First-principles data

[BEEF-vdW] WMoCuYO8 [P1]: formation energy from the elements = -2.3 eV/atom
[GGA-PBEsol] (100)-oriented FeCuCa2O3S surface [P4/nmm], 5.6-Å-thick slab: net magnetic moment μ = 0.5 μB/atom
[HSE] hexagonal Li3Sb [P63/mmc], neutral Li vacancy (11-fold site), under +2.4% of biaxial strain in the (0001) plane, 24-atom cell: calculated largest Eg near the Fermi energy = 1.192 eV, calculated ε(lowest unoccupied) − ε(highest occupied) = 0.000 eV; vs measured: undoped Li3Sb (α, Na3As type, P63/mmc): band gap 1.0 eV (thermal gap, approximate)
[r²SCAN] Co7Hf4Ge6 [Im-3m], nickel atom occupying a cobalt lattice site (6-fold site), 14.3% Ni-doped: DOS within ~0.4 eV of EF = 0.548 states/eV per atom
[HSE] Ag2Cu3 [P4/mmm], (110) surface, 7.9 Å film (remark: doubtful: it includes the strain energy of another functional's geometry): surface energy per unit area = 1.1 J/m²
[r²SCAN+D3(BJ)] Zr3SSe5 [P3m1], yttrium atom occupying a zirconium lattice site (site 1 of 3), 1 in every 12 substituted: calculated largest Eg near the Fermi energy = 0.479 eV, calculated ε(lowest unoccupied) − ε(highest occupied) = 0.000 eV
[rVV10] LaH2I [R-3m]: hole effective mass mh* harmonically averaged over directions = 2.560 mₑ, isotropic shear modulus μ (Hill approximation) = 20.44 GPa, E_VRH = 51.29 GPa, elastic stiffness constant C11 = 97.25 GPa, elastic stiffness constant C12 = 27.06 GPa
[GW (G₀W₀@PBEsol)] HfSi2O6 [C2/c], neutral silicon on the hafnium site, 36 atoms/cell: calculated largest Eg near the Fermi energy = 7.532 eV, calculated ε(lowest unoccupied) − ε(highest occupied) = 7.532 eV
[MS-B86bl] ZrTiO4 (zirconium titanate), (110) film, film thickness ca. 7 Å, Miller indices {100} in the underlying tetragonal lattice, Se substitution at the outermost O positions: work function φ = 5.2 eV
[GGA-PBEsol] Ti4Mn2Rh4Au2Al3Ga [Fmm2]: DOS within ~0.4 eV of EF = 0.456 states/eV per atom, mixing energy relative to Ti2MnRh2AuGa2 and Ti2MnRh2AuAl2 in the P-4m2 structure = -0.105 meV/atom
[r²SCAN] PdSn [P63/mmc], (10-10) surface, 3.5 Å film: mean nearest-neighbour distance = 2.619 Å, film thickness t from the outermost nuclear positions = 1.734 Å, shortest interatomic distance = 2.619 Å
[r²SCAN+rVV10] A15 Nb3Sn [Pm-3n], Ge substituting for Nb, 1 in 24: substitution energy = 0.2 eV